First-principles data

Formula; Space group; System; Functional; Remark; Result
ReMg7P4N12; P1, #1; middle pair; r2SCAN meta-GGA; doubtful: two programs disagree under PBEsol; pair interaction energy E_int (negative values indicate attraction) -2.546 eV
Al2ZnCu2; P2/c, #13; -; optB86b-vdW; -; average DOS within approximately ±0.4 eV of the Fermi level 0.234 states/eV per atom
ordered OsAl0.5In0.5O4; P-1, #2; -; HSE06 hybrid DFT; doubtful; largest atomic spin magnetic moment 2.065 μ_B
Ta6W5Al; C2/m; neutral Ta vacancy (next to 1 Al, 6 Ta and 7 W), 24-atom cell; r2SCAN meta-GGA; -; "mean radial shift ⟨Δr⟩ of the defect's first neighbours (negative if inward) -0.026 Å; maximum atomic displacement in the host lattice 0.113 Å"
(001)-oriented Al2CoRu2 surface; I4/mmm, #139; 21.1 Å film; HSE06 hybrid DFT; -; net magnetization 0.60 Bohr magnetons per atom
(110)-oriented zincblende BeO surface; -; 13.4 Å film; HSE06 hybrid DFT; -; γ_surf 1.52 J m⁻²
(010)-oriented AlY4Cl5 surface; C2/m, #12; 5.6 Å film; AM05; -; WF 2.64 eV
AuCs2H5; I4mm, #107; -; TASK; -; CBM effective mass 0.96 m_0
K2NiF4-type TiSr2O4; -; Se_O (next to 2 Ti), 1 in 20; DFT (PBEsol); -; substitutional energy 6.08 eV
(100)-oriented NiSr2O3Cl surface; P4/nmm, #129; 9.5 Å film; DFT-LDA; -; net magnetization 0.14 Bohr magnetons per atom
AgCuSb2S4; Pmn2_1, #31; -; DFT-LDA; -; hole effective mass (harmonic mean over directions) 0.856 m_0
GaBNP; P3m1, #156; neutral Ga_i, 36-atom cell; r2SCAN meta-GGA; -; maximum atomic displacement in the host lattice 0.181 Å